gas-phase protolysis SiH(N(CH3)2)3 + HI → SiI(N(CH3)2)3 + H2 by transition-state theory with Eckart tunneling on PBE0-D3(BJ)//ωB97X-D3(BJ) (remark: the same calculation in ωB97M-V missed its lab check on rates; a far lower saddle may exist) → log10 of the rate constant in cm³ molecule⁻¹ s⁻¹ (100 °C, high-pressure limit) -27.1, log10 of the rate constant in cm³ molecule⁻¹ s⁻¹ (200 °C, high-pressure limit) -24.4, log10 of the rate constant in cm³ molecule⁻¹ s⁻¹ (300 °C, high-pressure limit) -22.5, log10 of the rate constant in cm³ molecule⁻¹ s⁻¹ (400 °C, high-pressure limit) -21.2
aqueous cleavage of the Sn-O bond of Sn(OH)3-OGa(OH)2(H2O) (a cluster model of an oxide of In, Ga, Zn or Sn, such as IGZO or ITO) by HF with H3O⁺, explicit solvation by 3 extra waters, 1 molar etchant in preassociated form, bond from metal to entering group formed first by PBE0-D3(BJ)/SMD//B3LYP-D4 (remark: this method missed its lab check; the metal has fewer neighbors than in many solids, so may react far more easily than its film; the metal may hold too few waters; ωB97M-V's barriers on metals are below measured ones; forms with a further bridge, which can be much lower, were left out) → Gibbs energy barrier at 25 °C (largest rise from the reactants or any minimum reached first) 53.8 kJ/mol, log10 of the Eyring rate per bond in s⁻¹ (25 °C, 1 mol/L of preassociated etchant) 3.4